{"formula": "ZnGaInO4", "sg": "P2/m", "case": "Os replacing Ga, Ga and Zn ordered in rows, charge +2, spin 1/2, about Cs symmetry, nucleus: Os with 5 O at 1.82 to 2.06 Å, part of the defect and with the most spin", "xc": "DD-PBE0 on HSE06 geometries", "remark": "transition-metal guests' couplings missed their lab check; the orbital term is left out, and may be large; the isotropic part lacks core polarization", "¹⁸⁹Os hyperfine anisotropy (A_∥ − A_iso)/2 [MHz]": -83.6}